First-principles data

According to an optimally tuned hybrid (PBE-based), GaAs (gallium(III) arsenide) has a tuned share of exact exchange at short range of 25.3 % and a spread of the Wannier function that it's tuned on of 3.67 Å².